Simulation summary

Formula  Space group  Theory  Remark  m$_e$* [m₀]
Ga$_4$BP$_5$  I$\bar{4}$m2, No. 119  EV93  -  0.45
BaAl$_2$Te$_2$Se$_2$  Pnc2, No. 30  r2SCAN  doubtful  0.41
ordered AgCd$_{0.5}$Zn$_{1.5}$Al$_{0.5}$Ga$_{0.5}$S$_4$  P1, No. 1  mBEEF  -  0.22
RbVOBr$_3$Cl  P1, No. 1  PBEsol  doubtful  2.61